First-principles data

When Sc on In's site in ZnInGaO4 (R3m) (ordered model, neutral, 1e20 defects/cm³) is calculated with r²SCAN + T-matrix and Boltzmann transport (remark: this method missed its lab check; the real, disordered material conducts heat much less well), the mean inverse phonon lifetime at 0.5 THz from defect-induced force-constant changes alone is 0.00020 ns⁻¹, the mean inverse phonon lifetime at 1 THz from defect-induced force-constant changes alone is 0.0035 ns⁻¹, the mean inverse phonon lifetime at 1.5 THz from defect-induced force-constant changes alone is 0.025 ns⁻¹ and the mean inverse phonon lifetime at 2 THz from defect-induced force-constant changes alone is 0.19 ns⁻¹.